{"formula": "A15 Zr₃Sn", "xc": "PBEsol", "unit-cell parameter a [Å]": 5.570, "expt.": "a = 5.65 Å (A15, rapidly quenched)"}
{"formula": "HgZnF4", "case": "(100) film, about 10 Å thick ({110} on the underlying tetragonal axes), with H for the outermost F", "xc": "WC", "CBM depth below vacuum [eV]": 5.0}
{"formula": "marcasite iron(II) disulfide", "case": "neutral iron vacancy, 48-atom cell, Fe-rich", "xc": "r2SCAN", "defect formation energy [eV]": 3.0}
{"formula": "ordered W₀.₅Mo₀.₅N", "sg": "P3m1", "case": "neutral nitrogen vacancy (next to 1 Mo and 3 W), 36-atom cell, from the pure elements", "xc": "PBE", "remark": "doubtful: it includes the strain energy of another functional's geometry", "defect formation energy [eV]": 1.0}
{"formula": "ordered TiSi₀.₅Ge₀.₅", "sg": "Pm", "case": "neutral silicon vacancy (site 4 of 4), 32-atom cell, from the pure elements", "xc": "r2SCAN", "remark": "doubtful: it includes the strain energy of another functional's geometry", "defect formation energy [eV]": 1.8}
{"formula": "Al₄C₂Si", "sg": "R3̄m", "case": "(112̄0) surface plane, 5.3 Å film", "xc": "vdW-DF-cx", "remark": "doubtful: it includes the strain energy of another functional's geometry", "E_surf [J/m²]": 1.6}
{"formula": "ordered In₀.₅Ga₀.₅N", "sg": "P3m1", "case": "neutral gallium vacancy, 36-atom cell", "xc": "PBE", "remark": "doubtful: the moment doesn't fit the electron count, so bands are partly filled on this k-mesh", "calculated HOMO-LUMO gap [eV]": 0.000}
{"formula": "BaFe₂PAs", "sg": "I4mm", "case": "(100) surface plane, 7.7 Å film", "xc": "WC", "remark": "doubtful", "workfunction [eV]": 3.4}